According to r2SCAN, In migration by the vacancy mechanism in ScAl (Pm-3m) (on Al's site, paired with a vacancy of Al) has a Bader charge of In (in the lowest state) of -1.36 e, a magnetic moment of In (in the lowest state) of 0 μB, a relaxation volume (in the lowest state) of 2.9 Å³, a shortest In-Sc distance (in the lowest state) of 2.95 Å and a shortest In-Al distance (in the lowest state) of 3.34 Å.

At the r2SCAN level, N_P-S_P in zinc-blende indium phosphide (defect charge of +1) shows a Bader charge of In (one atom 1.4 Å from the defect's centre) of 1.02 e, a Bader charge of In (mean over 2 atoms 3.1 Å from the defect's centre) of 0.96 e, a Bader charge of In (mean over 2 atoms 3.4 Å from the defect's centre) of 0.88 e, a Bader charge of P (mean over 4 atoms 3.5 Å from the defect's centre) of -0.82 e, a Bader charge of In (one atom 4.1 Å from the defect's centre) of 0.95 e and a Bader charge of In (one atom 4.5 Å from the defect's centre) of 0.88 e.

According to r2SCAN, In_Ta in hexagonal tantalum nitride (TaN) (P-6m2) has a Bader charge of In of 1.16 e, a magnetic moment of In of 0 μB, a shortest In-N distance of 2.35 Å and a shortest In-Ta distance of 2.90 Å.

At the r2SCAN level, Be_Ga-H_i in CuAu-I ordered In0.5Ga0.5As (P-4m2) (net charge 0 e, In/Ga ordering on alternate (001) planes, unlike the near-random real alloy) shows a Bader charge of In (one atom 4.2 Å from the defect's centre) of 0.71 e, a Bader charge of In (mean over 2 atoms 4.5 Å from the defect's centre) of 0.70 e, a Bader charge of Ga (one atom 4.5 Å from the defect's centre) of 0.68 e, a Bader charge of As (mean over 2 atoms 4.6 Å from the defect's centre) of -0.69 e and a Bader charge of As (one atom 5.2 Å from the defect's centre) of -0.70 e.

At the r2SCAN level, In_Ta in hexagonal Ta5N6 (P63/mcm) (most stable of the symmetry-inequivalent sites) shows a Bader charge of In of 1.80 e, a magnetic moment of In of 0 μB, a relaxation volume of 4.1 Å³ and a shortest In-N distance of 2.19 Å.

At the r2SCAN on r2SCAN+rVV10 geometries level, a surface In atom (bonded to 4 O, and to 2 F of the adsorbate; 1.0 Å below the adsorbate-free surface's top heavy atom) beside reacted WF6 (split into F5W (on In and O) and F (on In)) on bare bixbyite In2O3(111) (coverage 0.56 per nm²) (remark: other products may be lower) shows a Bader charge of In (ground state) of 1.97 e and a Bader charge of In (with the core hole, counting its charge) of 2.42 e.

According to r2SCAN on r2SCAN+rVV10 geometries, an In atom (bonded to 3 C, and to O of the surface) of intact adsorbed InMe3 on (-111)-oriented monoclinic ZrO2 after surface hydroxylation (4.5 × 10¹⁴ OH/cm² in bridging sites) (adsorbed at a surface density of 0.75 × 10¹⁴ per cm²) (remark: a bond of the surface opens) has a Bader charge of In (ground state) of 1.38 e, a Bader charge of In (with the core hole, counting its charge) of 1.74 e and an adsorbate's gain of Bader electrons with the core hole (which overstates the charge transfer) of 0.18.

According to r2SCAN, In interstitial migration in orthorhombic zirconium disilicide (ZrSi2) (Cmcm) (c < a < b setting) has a Bader charge of In (in the lowest state) of -0.14 e, a magnetic moment of In (in the lowest state) of 0 μB, a relaxation volume (in the lowest state) of 23.3 Å³, a shortest In-Si distance (in the lowest state) of 2.62 Å and a shortest In-Zr distance (in the lowest state) of 2.89 Å.